crystal  space group  theory  modulus of elasticity in shear [GPa]  modulus of elasticity [GPa]  measured
SrSb2O(BO3)2  P63/m, #176  r²SCAN+rVV10  24  63  -
P8Te3  R-3m  r²SCAN+D4  13  35  -
half-Heusler ScNiSb  F-43m, #216  r2SCAN meta-GGA  74  183  -
Ruddlesden–Popper Sr3Ti2O7  -  r2SCAN meta-GGA  93  232  -
YPb3  Pm-3m, #221  r2SCAN meta-GGA  8  23  -
PtAu7  Fm-3m  r2SCAN meta-GGA  27  77  -
Ba2SnIrO6  Fm-3m, #225  r2SCAN meta-GGA  89  229  -
rock-salt CaO  Fm-3m, #225  r2SCAN meta-GGA  82  200  shear modulus 76.1 GPa (lime, ultrasonic), Young's modulus 181 GPa (polycrystal, 273 K)
TlYTe4  P4/nbm, #125  r2SCAN meta-GGA  18  46  -
Ag2HgGeTe3S  Cm, #8  r²SCAN+rVV10  12  32  -
Ba3SrMo4O16  P1, #1  r²SCAN+U  28  73  -
Sc2GaTe  Cmcm, #63  r2SCAN meta-GGA  43  107  -
cubic Ti2C  -  DFT (PBEsol)  84  213  -
Tc5Si3  I4/mcm, #140  r2SCAN meta-GGA  113  298  -
Cs2Rb4O  I4/mmm, #139  r2SCAN meta-GGA  2  5  -
MgCd3S4  P-43m, #215  r²SCAN+rVV10  17  47  -